Formula, Case, Method, Remark, CBM depth below vacuum [eV]
VReSeS3, sheet, HSE06 hybrid DFT, doubtful, 4.16